First-principles data

Q: What does r²SCAN+D4 give for tetragonal Hf<sub>2</sub>TiTe<sub>2</sub> [I4/mmm, #139]?
A: The bulk modulus is 47 GPa.

Q: What does r²SCAN+D4 give for trigonal Cd<sub>2</sub>Te<sub>3</sub>I<sub>2</sub>Br<sub>2</sub> [P-3m1, #164]?
A: The bulk modulus is 19 GPa.

Task: estimate the DFT (r2SCAN) result for CoNi8 [I4/mmm].
Answer: bulk modulus 223 GPa

Q: What does DFT (r2SCAN) give for orthorhombic KInSb<sub>3</sub>P [Pnma, #62]?
A: The bulk modulus is 25 GPa.

Q: What does DFT (r2SCAN) give for LBO (LiB<sub>3</sub>O<sub>5</sub>)?
A: The bulk modulus is 88 GPa.

Q: What does DFT (r2SCAN) give for tetragonal AgCuHgGeTe<sub>4</sub> [I-4, #82]?
A: The bulk modulus is 47 GPa.

Q: What does r²SCAN+rVV10 give for trigonal K<sub>6</sub>O<sub>2</sub>Se [P-31m, #162]?
A: The bulk modulus is 17 GPa.

Q: What does DFT (r2SCAN) give for cubic Mo<sub>3</sub>FeNi<sub>2</sub>N [Fd-3m, #227]?
A: The bulk modulus is 257 GPa.

Task: estimate the DFT (r2SCAN) result for monoclinic Ca<sub>3</sub>Al<sub>2</sub>Ge<sub>3</sub>O<sub>12</sub> [C2, #5].
Answer: bulk modulus 119 GPa

Q: What does r²SCAN+U give for trigonal CrThAsO<sub>6</sub> [P-31c, #163]?
A: The bulk modulus is 196 GPa.

Q: What does r²SCAN+rVV10 give for cubic MgBe<sub>3</sub>Se<sub>4</sub> [P-43m, #215]?
A: The bulk modulus is 72 GPa.

Q: What does r²SCAN+rVV10 give for rhombohedral Y<sub>2</sub>TeSe [R-3m, #166]?
A: The bulk modulus is 75 GPa.

Task: estimate the r²SCAN+rVV10 result for orthorhombic NaAlAs<sub>4</sub> [Pnma, #62].
Answer: bulk modulus 37 GPa

Q: What does r²SCAN+rVV10 give for tetragonal TaVO<sub>5</sub> [P4/n, #85]?
A: The bulk modulus is 61 GPa.

Task: estimate the r²SCAN+rVV10 result for orthorhombic CsNaPdP<sub>2</sub> [Cmcm, #63].
Answer: bulk modulus 32 GPa

Q: What does DFT (r2SCAN) give for cubic Gd<sub>2</sub>Te<sub>2</sub>O<sub>7</sub> [Fd-3m, #227]?
A: The bulk modulus is 153 GPa.